Simulation summary

Compound  Space group  Functional  Result
CaLuC4  C2/m  r²SCAN  density 5.21 g/cm³; cohesive energy 6.38 eV/atom; states at Fermi level 0.15 per eV per atom
CsTaO5H4  Imm2, orthorhombic  r²SCAN  density 5.27 g/cm³; cohesive energy 4.81 eV/atom